Computed values

r2SCAN+rVV10 gives α-palladous chloride a hole mass (along c) of 1.7 m_e, a hole mass (along a) of 2.3 m_e and a hole mass (along b) of 3.9 m_e. r2SCAN+rVV10 predicts that SrCa2MgBr8 [P2/m, no. 10] has a hole mass (at 10° from [101]) of 1.8 m_e, a hole mass (at 13° from [10−1]) of 5.3 m_e and a hole mass (along b) of 7.8 m_e. DFT (r2SCAN) predicts that LiAuCl4 [C2/c] has a hole mass (normal to the ab plane) of 4.6 m_e, a hole mass (along b) of 7.2 m_e and a hole mass (along a) of 14 m_e. r2SCAN+rVV10 predicts that CsReCl4 [Ama2, no. 40] has a hole mass (along a) of 43 m_e. r2SCAN+U+rVV10 gives Rb2VBr4Cl2 [I4/mmm] a hole mass (in the ab plane) of 0.87 m_e and a hole mass (along c) of 29 m_e. DFT (r2SCAN) predicts that Sr3Co(CN)3 [P6_3/m, no. 176] has a hole mass (in the ab plane) of 4.4 m_e and a hole mass (along c) of 3.2 m_e. r2SCAN+rVV10 gives HgCd2Te3 [Cmc2_1, no. 36] a hole mass (along b) of 0.69 m_e, a hole mass (along a) of 0.69 m_e and a hole mass (along c) of 1.0 m_e. DFT (r2SCAN) predicts that CdAl4As4S [R3m, no. 160] has a hole mass (in the ab plane) of 0.57 m_e and a hole mass (along c) of 12 m_e. r2SCAN+rVV10 predicts that K4Ce3S8 [R-3m, no. 166] has a hole mass (in the ab plane) of 2.1 m_e and a hole mass (along c) of 25 m_e. r2SCAN+rVV10 gives In4GeSb2Te [I-42m] a hole mass (in the ab plane) of 0.34 m_e and a hole mass (along c) of 0.38 m_e. r2SCAN+rVV10 gives C18H12ClN5 [P-1, no. 2] a hole mass (at 14° from [111]) of 7.8 m_e, a hole mass (at 20° from [01−1]) of 14 m_e and a hole mass (at 14° from a) of 19 m_e. DFT (r2SCAN) gives LaAl4Cm3O12 [R32, no. 155] a hole mass (in the ab plane) of 1.7 m_e and a hole mass (along c) of 2.8 m_e. DFT (r2SCAN) gives Ga2GeO5 [Cmcm] a hole mass (along a) of 0.99 m_e, a hole mass (along c) of 1.5 m_e and a hole mass (along b) of 4.2 m_e. r2SCAN+rVV10 gives C7H13ClN2O [P-1, no. 2] a hole mass (at 7° from b) of 3.4 m_e and a hole mass (at 7° from the normal to the bc plane) of 9.2 m_e. r2SCAN+rVV10 gives Y2Br5 [P2_1/m, no. 11] a hole mass (along b) of 1.4 m_e. r2SCAN+U predicts that K2Co3O6 [C2, no. 5] has a hole mass (along a) of 3.7 m_e, a hole mass (along b) of 7.2 m_e and a hole mass (normal to the ab plane) of 19 m_e. r2SCAN+rVV10 predicts that C8H7NO2S [P2_1/c, no. 14] has a hole mass (at 2° from c) of 2.3 m_e, a hole mass (at 2° from the normal to the bc plane) of 27 m_e and a hole mass (along b) of 28 m_e. r2SCAN+rVV10 predicts that C2H12Cl4N6Zn [P-1, no. 2] has a hole mass (along b) of 0.95 m_e. r2SCAN+rVV10 predicts that YBi3Te6 [P2_1/m, no. 11] has a hole mass (along c) of 0.41 m_e, a hole mass (along b) of 0.93 m_e and a hole mass (normal to the bc plane) of 2.4 m_e. DFT (r2SCAN) predicts that Li3YSc2Se6 [C2/m] has a hole mass (at 8° from the normal to the ab plane) of 0.74 m_e, a hole mass (along b) of 0.80 m_e and a hole mass (at 8° from a) of 0.84 m_e. DFT (r2SCAN) gives Cs2Mo4O13 (dicesium tetramolybdate) [P-1, no. 2] a hole mass (at 13° from b) of 28 m_e. DFT (r2SCAN) gives Sr3CuPtO6 [C2/c, no. 15] a hole mass (at 38° from the normal to the bc plane) of 2.2 m_e, a hole mass (along b) of 7.5 m_e and a hole mass (at 38° from c) of 13 m_e. r2SCAN+rVV10 predicts that Cs2AgCl5 [I4mm, no. 107] has a hole mass (in the ab plane) of 3.3 m_e and a hole mass (along c) of 1.4 m_e. r2SCAN+rVV10 gives C5H2Cl3N [P21/c] a hole mass (along a) of 2.2 m_e and a hole mass (along b) of 6.1 m_e. r2SCAN+rVV10 predicts that KMnScTe3 [Cmcm, no. 63] has a hole mass (along a) of 0.33 m_e, a hole mass (along c) of 1.6 m_e and a hole mass (along b) of 2.2 m_e. DFT (r2SCAN) predicts that K3Sr2BiO6 [C2/m, no. 12] has a hole mass (at 5° from a) of 3.3 m_e, a hole mass (along b) of 4.5 m_e and a hole mass (at 5° from the normal to the ab plane) of 18 m_e. DFT (r2SCAN) predicts that FeS2 (ferrous disulfide) [C2/m, no. 12] has a hole mass (at 3° from c) of 0.70 m_e, a hole mass (along b) of 1.7 m_e and a hole mass (at 3° from the normal to the bc plane) of 3.7 m_e. DFT (r2SCAN) gives K3GaH6 [Cmc2_1, no. 36] a hole mass (along c) of 1.0 m_e, a hole mass (along b) of 7.9 m_e and a hole mass (along a) of 12 m_e. r2SCAN+rVV10 predicts that Rb3Y3NpTe8 [R-3m, no. 166] has a hole mass (in the ab plane) of 0.80 m_e and a hole mass (along c) of 3.1 m_e. DFT (r2SCAN) gives La2TeO6 (lanthanum orthotellurate) [P2_1/c, no. 14] a hole mass (along b) of 2.7 m_e, a hole mass (at 22° from the normal to the bc plane) of 8.1 m_e and a hole mass (along [10−1]) of 40 m_e. DFT (r2SCAN) gives Sr2ZnIrO6 [P-1, no. 2] a hole mass (at 17° from [110]) of 1.8 m_e, a hole mass (at 18° from [1−10]) of 1.8 m_e and a hole mass (at 8° from the normal to the ab plane) of 3.0 m_e. r2SCAN+rVV10 predicts that KLiYCl5 [C2/c, no. 15] has a hole mass (at 6° from the normal to the bc plane) of 4.0 m_e, a hole mass (along b) of 4.7 m_e and a hole mass (at 6° from c) of 8.4 m_e.